Computed values

rev-vdW-DF2 predicts that an ordered monolayer of the carboxylic acid C13H10O2 (R-COOH → RCOO* + ½ H2, R = biphenyl-4-yl) on bare (111)-oriented rhodium surface (packing density 4.02 molecules/nm², 2 per supercell) (remark: this kind of calculation missed its lab check; such tilts were far too large) has a mean tilt of the tails from the surface normal of 10.5 degrees. rev-vdW-DF2 predicts that an ordered monolayer of the phosphonic acid C6H7O3P (R-PO(OH)2 → RPO3H* + ½ H2, R = phenyl) on bare NiAl(110) (3.46 molecules per nm², 2 per cell) (remark: this kind of calculation missed its lab check; such tilts were far too large) has a mean tilt of the tails from the surface normal of 38 degrees.